First-principles data

Task: estimate the BEEF-vdW on rescaled rev-vdW-DF2 geometries result for Si/Ti-terminated Ti5Si3(0001) with O in a subsurface interstitial position (2.1 O atoms/nm², most stable site 2.15 to 4.3 Å deep) (remark: the same calculation in rev-vdW-DF2 missed its lab check on pure metals).
Answer: absorption energy E_abs (O from gaseous H2O minus H2, negative values exothermic) -3.22 eV and ΔE vs. O(ads) -0.23 eV